We ran ωB97X-D3(BJ) on the gas-phase protolysis WH2F4 + H2 → WH3F3 + HF and found that its length of the newly formed W–H bond in the first product is 1.72 Å, its Mayer bond order (MBO) of the newly formed W–H bond in the first product is 0.82, its q_W (Hirshfeld, product 1) is 0.69 e, its length of the newly formed H–F bond in the second product is 0.93 Å and its H-F Mayer BO (bond formed, product 2) is 0.97.